DFT results

Al(I) alloy at 850 K | DFT (r2SCAN) | segregation free energy at grain boundaries (ΔF_seg): -1.78 eV | grain boundary segregation energy for the lowest-energy site: -2.25 eV | solute relaxation volume: 18.7 Å3
Al(La) alloy at 600 K | DFT (r2SCAN) | segregation free energy at grain boundaries (ΔF_seg): -1.76 eV | grain boundary segregation energy for the lowest-energy site: -2.38 eV | solute relaxation volume: 27.0 Å3
Cu(Sr) alloy at 700 K | DFT (r2SCAN) | segregation free energy at grain boundaries (ΔF_seg): -1.95 eV | grain boundary segregation energy for the lowest-energy site: -2.33 eV | solute relaxation volume: 20.6 Å3
Cu(Se) alloy at 550 K | DFT (r2SCAN) | segregation free energy at grain boundaries (ΔF_seg): -0.832 eV | grain boundary segregation energy for the lowest-energy site: -1.11 eV | solute relaxation volume: 7.65 Å3
Cu(V) alloy at 900 K | DFT (r2SCAN) | segregation free energy at grain boundaries (ΔF_seg): -0.326 eV | grain boundary segregation energy for the lowest-energy site: -0.405 eV | solute relaxation volume: 3.91 Å3
Al(Sr) alloy at 850 K | DFT (r2SCAN) | segregation free energy at grain boundaries (ΔF_seg): -1.52 eV | grain boundary segregation energy for the lowest-energy site: -2.55 eV | solute relaxation volume: 25.8 Å3
Ir in Ag at 900 K | DFT (r2SCAN) | segregation free energy at grain boundaries (ΔF_seg): -0.016 eV | grain boundary segregation energy for the lowest-energy site: -0.012 eV | solute relaxation volume: -4.50 Å3
Cu(Y) alloy at 800 K | DFT (r2SCAN) | segregation free energy at grain boundaries (ΔF_seg): -1.38 eV | grain boundary segregation energy for the lowest-energy site: -1.65 eV | solute relaxation volume: 16.6 Å3
Cu(Cr) alloy at 600 K | DFT (r2SCAN) | segregation free energy at grain boundaries (ΔF_seg): -0.309 eV | grain boundary segregation energy for the lowest-energy site: -0.399 eV | solute relaxation volume: 3.88 Å3
Cu(Be) alloy at 550 K | DFT (r2SCAN) | segregation free energy at grain boundaries (ΔF_seg): -0.410 eV | grain boundary segregation energy for the lowest-energy site: -0.595 eV | solute relaxation volume: -2.80 Å3
Cu(Ga) alloy at 550 K | DFT (r2SCAN) | segregation free energy at grain boundaries (ΔF_seg): -0.226 eV | grain boundary segregation energy for the lowest-energy site: -0.296 eV | solute relaxation volume: 2.93 Å3
Re in Cu at 550 K | DFT (r2SCAN) | segregation free energy at grain boundaries (ΔF_seg): -0.269 eV | grain boundary segregation energy for the lowest-energy site: -0.362 eV | solute relaxation volume: 4.50 Å3
Ag(Ba) alloy at 500 K | DFT (r2SCAN) | segregation free energy at grain boundaries (ΔF_seg): -1.27 eV | grain boundary segregation energy for the lowest-energy site: -1.60 eV | solute relaxation volume: 26.1 Å3
Cu(Ge) alloy at 550 K | DFT (r2SCAN) | segregation free energy at grain boundaries (ΔF_seg): -0.393 eV | grain boundary segregation energy for the lowest-energy site: -0.565 eV | solute relaxation volume: 3.68 Å3
Cu(Ca) alloy at 700 K | DFT (r2SCAN) | segregation free energy at grain boundaries (ΔF_seg): -1.32 eV | grain boundary segregation energy for the lowest-energy site: -1.51 eV | solute relaxation volume: 14.2 Å3
Al(Ba) alloy at 900 K | DFT (r2SCAN) | segregation free energy at grain boundaries (ΔF_seg): -2.14 eV | grain boundary segregation energy for the lowest-energy site: -3.55 eV | solute relaxation volume: 32.8 Å3
Cu(K) alloy at 700 K | DFT (r2SCAN) | segregation free energy at grain boundaries (ΔF_seg): -1.81 eV | grain boundary segregation energy for the lowest-energy site: -1.99 eV | solute relaxation volume: 16.7 Å3
Cu(Cd) alloy at 550 K | DFT (r2SCAN) | segregation free energy at grain boundaries (ΔF_seg): -0.513 eV | grain boundary segregation energy for the lowest-energy site: -0.812 eV | solute relaxation volume: 8.48 Å3
Cu(Os) alloy at 600 K | DFT (r2SCAN) | segregation free energy at grain boundaries (ΔF_seg): -0.164 eV | grain boundary segregation energy for the lowest-energy site: -0.255 eV | solute relaxation volume: 3.76 Å3
Al(Mn) alloy at 850 K | DFT (r2SCAN) | segregation free energy at grain boundaries (ΔF_seg): -0.103 eV | grain boundary segregation energy for the lowest-energy site: -0.162 eV | solute relaxation volume: -4.15 Å3
Ag(B) alloy at 500 K | DFT (r2SCAN) | segregation free energy at grain boundaries (ΔF_seg): -0.392 eV | grain boundary segregation energy for the lowest-energy site: -0.742 eV | solute relaxation volume: 11.0 Å3
I in Ag at 900 K | DFT (r2SCAN) | segregation free energy at grain boundaries (ΔF_seg): -0.605 eV | grain boundary segregation energy for the lowest-energy site: -0.850 eV | solute relaxation volume: 17.1 Å3